Computed values

According to r2SCAN+rVV10, a shorted capacitor of wurtzite Al0.75Y0.25N (0001) between Zr-ended ZrB2(0001) electrodes (8 cation planes thick, ordered alloy with zigzag chains of the rarer cation, AlB2-type ZrB2 strained to fit the film, abrupt single-domain model, at the interface that the polarization points toward) (remark: not checked against measurements; the electrode is strained by up to 5.6%) has an areal density of contacts from the film's N to the electrode's Zr of 2.7 per nm², a shortest length of contacts from the film's N to the electrode's Zr of 2.50 Å, a mean length of contacts from the film's N to the electrode's Zr of 2.50 Å, an areal density of contacts from the film's Al to the electrode's Zr of 24.2 per nm², a shortest length of contacts from the film's Al to the electrode's Zr of 3.01 Å and a mean length of contacts from the film's Al to the electrode's Zr of 3.11 Å.